Within PBEsol on HSE06 geometries, an O vacancy with added 2 H (charge +2; 1.3 Å into the amorphous SiO2 from the interface at the Si face (0001) of 4H-SiC; nearest its centre are Si at 1.4 Å, H at 1.6 Å and O at 1.7 Å) in a stack of nitrided SiO2 on the polar faces of 4H-SiC (remark: atoms' shifts narrowly missed their lab check; one small model of the interface) is found to have a defect-induced initial-state Si 2p core-level shift for one atom 1.4 Å from the defect center of 0.13 eV, a defect-induced initial-state O 1s core-level shift for one atom 1.7 Å from the defect center of 0.68 eV, a defect-induced initial-state O 1s core-level shift for one atom 1.8 Å from the defect center of 0.35 eV, a defect-induced initial-state N 1s core-level shift for one atom 2.0 Å from the defect center of 0.62 eV, a defect-induced initial-state Si 2p core-level shift for one atom 2.5 Å from the defect center of 0.42 eV and a defect-induced initial-state Si 2p core-level shift for one atom 2.8 Å from the defect center of 0.72 eV.